fluorinated wurtzite ZnO(10-10) with 11.9 F per nm², surface F atom (bonded to 3 Zn; 1.3 Å below the adsorbate-free surface's top heavy atom) beside reacted MoF6 (split into F5MoO (with O from the slab, on Zn) and F (on Zn)), θ = 0.75 nm⁻² by PBEsol ΔSCF on r2SCAN+rVV10 geometries (remark: its lab check passed, but had no case like this; the surface is metastable, as it has a lower form; other products may be lower) → F 1s BE (vs. E<sub>vac</sub> of the adsorbate-free surface, one-point calibration to experiment) 691.23 eV
amorphous HfO<sub>2</sub> with 6.7 F atoms/nm², Cl atom (bonded to Hf; one of 3 alike) of intact adsorbed HfCl4, θ = 0.84 nm⁻² by r2SCAN ΔSCF on r2SCAN+rVV10 geometries (remark: its lab check passed, but had no case like this; one small patch, and a learned potential made the glass; the surface is metastable, as it has a lower form; a bond of the surface opens) → Cl 2p3/2 BE (vs. E<sub>vac</sub> of the adsorbate-free surface, one-point calibration to experiment) 204.08 eV
amorphous mixed oxide of indium, gallium and zinc in the atomic proportions 4:1:1, O atom (neighbours Ga at 1.88 Å (which has 4 O), Zn at 1.93 Å (4 O), Zn at 2.00 Å (4 O), In at 2.39 Å (6 O)), melt-quench model no. 7, without defects, 1 eV smearing, energy calibration from the experimental ZnO peak position by r2SCAN with a full core hole (remark: not checked against measurements; a learned potential made the glass) → O K-edge absorption cross section at the 1st of 3 peaks 1.08 Mb, O K-edge XANES peak height (absolute cross section, 2nd of 3 peaks) 0.99 Mb, O K-edge XANES peak cross-section (peak 3 of 3) 0.38 Mb
AlN, point defect W<sub>Al</sub>, charge -1, spin 2, about Cs symmetry, nucleus: N with 3 Al at 1.83 to 1.86 Å and 1 W at 2.16 Å, 2.16 Å from the atom with the most spin, mean of 2 alike by PBEsol on HSE06 geometries (remark: sensitive to the k-mesh) → ¹⁴N isotropic hyperfine coupling constant 2.92 MHz, axial part b of the ¹⁴N hyperfine interaction (A∥ = a<sub>iso</sub> + 2b) -0.44 MHz, spin density integrated over the atom's Voronoi cell 0.172 electrons
InN, point defect Br<sub>N</sub> by DD-RSH-CAM (remark: a further charge may be stable; this method missed its lab check) → highest stable charge q 2 e, minimum stable charge state 0.00 e
intermediate in the aqueous cleavage of the Ge-O bond of Ge(GeH3)2(OH)-OGeH3 (a cluster model of germanium's native oxide) by HF2⁻, 3 further explicit waters, etchant at 1 mol/L, associative path; at this point: adduct by B3LYP-D4/C-PCM → Ge–O distance to the leaving group 2.033 Å, d(Ge–F) of the new bond 2.073 Å, ∠(new ligand–central atom–leaving group) 171 °
SiH<sub>3</sub>N(CH<sub>3</sub>)<sub>2</sub>(ads) → SiH<sub>2</sub>N(CH<sub>3</sub>)<sub>2</sub>(ads) + H(ads) on WSi<sub>2</sub>(112) (tetragonal, Si termination, O precoverage 12.9 nm⁻²), slab area 1.24 × 10⁻¹⁴ cm² per cell by rev-vdW-DF2 (remark: the surface itself rearranges; may include a further rebuilding of the surface) → Si-H bond length in the transition state (breaking bond) 2.04 Å, ν‡ (magnitude of the imaginary frequency, fixed slab) 1116 cm^-1, q<sub>Bader</sub>(ads) at the TS -0.42 e, E<sub>ZPE</sub>(TS) − E<sub>ZPE</sub>(IS) -0.08 eV
TaN (No. 225), unsupported Ø 0.65 nm nanowire with [111] axial orientation, made, 24 atoms per unit cell, composition Ta<sub>12</sub>N<sub>12</sub> by r2SCAN (remark: partly reconstructed from the ideal cut; magnetic here, unlike the bulk, perhaps spuriously) → average bond length change upon relaxation from the ideal cut 3.5 %, maximum internuclear distance across the wire 5.8 Å
surface reaction CH<sub>3</sub>CH<sub>2</sub>I_ads → CH<sub>3</sub>CHI_ads + H_ads on Ru(0001) with 5.9 × 10¹⁴ cm⁻² of preadsorbed CH<sub>3</sub>, slab area 1.02 × 10⁻¹⁴ cm² per cell by rev-vdW-DF2 (remark: this method missed its lab check on clean surfaces' barriers; the barrier may be too high, as the path starts above the reactants' lowest state; any barrier to entering the layer is left out) → transition-state energy referenced to the vapour-phase reactant 0.08 eV
α-cristobalite SiO<sub>2</sub>(101) surface with 4.9 single silanol groups per nm², band of the O-H stretch of weakly hydrogen-bonded OH bonded to Si (the higher in wavenumber of 2 such; 2 modes per cell) at the reacting site before the step O-H* + HfCp(NMe2)3 → O-Hf(C5H5)(NMe2)2* + HNMe2, computational cell 1.6 nm² in area by r2SCAN+rVV10 → mean bond length ⟨r⟩ of the stretching bonds 0.964 Å, longitudinal interatomic force constant (Cartesian IFC) of the bond 48.9 eV/Å², hydrogen-bonding distance r(H···O) 2.55 Å
amorphous InGaZnO4 with 6.9 OH per nm², O atom (in a molecule with no bond to the surface; bonded to C; one of 6 alike) of intact adsorbed Mo(CO)6, coverage 0.86 per nm² by r2SCAN ΔSCF on r2SCAN+rVV10 geometries (remark: not checked against measurements; one small patch, and a learned potential made the glass; the surface is metastable, as it has a lower form) → core-level O 1s binding-energy shift relative to O bonded to C in gaseous hexacarbonylmolybdenum -1.09 eV, initial-state part of the O 1s shift (relative to O bonded to C in gaseous hexacarbonylmolybdenum) -0.32 eV, final-state (screening) part of the O 1s shift (relative to O bonded to C in gaseous hexacarbonylmolybdenum) -0.77 eV
a-InZnO (In:Zn = 5:1), In atom (bonded to 6 O; 3.67 Å from the defect) at an O vacancy holding one H (charge +1; as H on metal; the missing O was bonded to 2 In and 1 Zn; nearest metals Zn at 1.9 Å, In at 2.2 Å, In at 2.6 Å, Zn at 2.7 Å and In at 3.3 Å) by r2SCAN (remark: such values missed their lab check, which had only other elements; a learned potential made the glass; includes a lasting rearrangement of the glass) → QCC C_Q for In-115 107 MHz, quadrupolar asymmetry 0.47
additional F atom in a-W<sub>4</sub>N, averaged over structural models, half occupation of the deepest site at equilibrium with ideal-gas F<sub>2</sub> by PBEsol on rescaled r2SCAN geometries (remark: not checked against measurements; a most stable site has a host atom moved to another place, and a lower one may have been missed; the glass itself settled at a site, which makes this unsure; a cell of the glass isn't fully settled; a learned potential made the glass) → decimal logarithm of the gas-phase pressure in bar at 25 °C -60.1, decimal logarithm of the gas-phase pressure in bar at 100 °C -46.2, decimal logarithm of the gas-phase pressure in bar at 400 °C -21.8
gaseous AlMe2(iPr-amd), name: (N,N'-diisopropylacetamidinato)dimethylaluminium by G0W0@ωB97X-D3(BJ)//ωB97X-D3(BJ) (remark: not checked against measurements) → binding energy of the occupied level numbered 2 from the HOMO, degenerate sets counted once 9.1 eV, binding energy of the occupied level numbered 3 from the HOMO, degenerate sets counted once 9.8 eV, binding energy of the occupied level numbered 4 from the HOMO, degenerate sets counted once 11.1 eV, binding energy of the occupied level numbered 5 from the HOMO, degenerate sets counted once 11.6 eV, binding energy of the occupied level numbered 6 from the HOMO, degenerate sets counted once 12.2 eV, binding energy of the occupied level numbered 7 from the HOMO, degenerate sets counted once 12.4 eV
gallium vacancy near the interface of Si<sub>3</sub>N<sub>4</sub> with the two polar faces of Al<sub>0.25</sub>Ga<sub>0.75</sub>N, interface 1 (Si<sub>3</sub>N<sub>4</sub> against metal-polar (0001) Al<sub>0.25</sub>Ga<sub>0.75</sub>N), 0.7 Å into Al<sub>0.25</sub>Ga<sub>0.75</sub>N, bonded to 4 N by HSE06 (remark: one site in one model; this method missed its lab check) → isotropic N-14 hyperfine coupling constant of the atom with the largest spin density, charge state +2 28.6 MHz
gas-phase dissociation PMe2(NiPr2) → PMe(NiPr2) + CH3 by ωB97M-V//ωB97X-D3(BJ) (remark: not checked against measurements) → BDE at 0 K 3.05 eV